{"compound": "ordered Ge0.75Si0.25", "space_group": "P3m1", "method": "GFN1-xTB (tight binding)", "lowest Γ-point phonon frequency excluding acoustic modes (imaginary reported as negative) [cm⁻¹]": 54.67}
{"compound": "CuZn3O4 (copper zinc oxide)", "space_group": "P3m1", "method": "MACE-MPA-0 (machine-learned potential)", "lowest Γ-point phonon frequency excluding acoustic modes (imaginary reported as negative) [cm⁻¹]": 53.34}